Computed values

Cu2CdGeSe3S (Cm); DFT (r2SCAN); shear modulus of elasticity: 26 GPa; Young's modulus E: 69 GPa
Ta3W2Ni4 (R-3m); DFT (r2SCAN); signed spin polarisation of the current (majority +, minority −): 0.00 %; minimum plasma energy ħω_p over all directions: 1.98 eV; largest principal value of the plasma frequency tensor: 2.50 eV; product of bulk resistivity and electron mean free path: 21.0 10⁻¹⁶ Ω m²; ρ × λ (best axis): 18.2 10⁻¹⁶ Ω m²; worst-axis ρλ product: 22.8 10⁻¹⁶ Ω m²
tetragonal Y3Si6N11 (P4bm); hybrid DFT (HSE06); calculated bandgap: 4.31 eV
InGaSe3 (R3m); r2SCAN+rVV10; calculated density: 5.55 g/cc; ΔE vs. competing phases: 20 meV per atom; cohesive energy: 3.43 eV/atom
orthorhombic lanthanum copper phosphide (LaCu5P3) (Cmcm); DFT (r2SCAN); calculated density: 6.79 g/cc; ΔE vs. competing phases: 2 meV per atom; cohesive energy: 4.24 eV/atom; DOS(EF): 0.25 per eV per atom
Li2Sr2AgAsTe2 (P63/mmc); DD-RSH-CAM with spin-orbit coupling; calculated bandgap: 1.54 eV
tetragonal hafnium germanide (Hf3Ge) (I-4); DFT (r2SCAN); shear modulus of elasticity: 73 GPa; Young's modulus E: 183 GPa
cubic Ca3MgHfSi3O12 (Ia-3); DFT (r2SCAN); calculated density: 4.37 g/cc; ΔE vs. competing phases: -6 meV per atom; cohesive energy: 6.46 eV/atom